- Mn-doped Si (Fd-3m, 3.9×10²⁰ cm⁻³, 0.781 at.% substitutional Mn), periodic charge-neutral doping, pristine r2SCAN lattice constants, SOC not included: LAK on r²SCAN geometries (remark: not checked against measurements; the valence band edge is ill-defined) computed centroid of the lowest majority-spin Mn-d-derived gap state relative to E_VBM 0.42 eV, computed bottom of the lowest majority-spin Mn d level in the gap (above the valence band edge) 0.28 eV, computed top of the lowest majority-spin Mn d level in the gap above the valence band edge 0.76 eV, occupancy of the lowest-energy majority-spin Mn d level within the gap 53 %, share on Mn of the lowest majority-spin Mn d level in the gap 32 %